Simulation summary

[PBEsol ΔSCF on r²SCAN+rVV10 geometries] pristine InP (110) facet, surface In atom (bonded to 3 P, and to Ru of the adsorbate; 0.2 Å below the adsorbate-free surface's top heavy atom) beside reacted RuO4 (split into O3Ru (on In and P) and O (on In and P)), coverage 0.68 × 10¹⁴ cm⁻² (remark: its lab check passed, but had no case like this; its calibration, in a metal, may not carry over; other products may be lower): BE(In 3d5/2) relative to E_vac of the surface prior to adsorption (single-line experimental calibration) = 448.68 eV
[PBEsol ΔSCF on r²SCAN+rVV10 geometries] bixbyite In2O3 exposing an adsorbate-free (111) plane, surface In atom (bonded to 5 O, and to O of the adsorbate; 1.2 Å below the adsorbate-free surface's top heavy atom; one of 2 alike) beside intact adsorbed hexafluoroacetylacetone (enol), coverage 0.56 × 10¹⁴ cm⁻² (remark: its lab check passed, but had no case like this; its calibration, in a metal, may not carry over): BE(In 3d5/2) relative to E_vac of the surface prior to adsorption (single-line experimental calibration) = 449.42 eV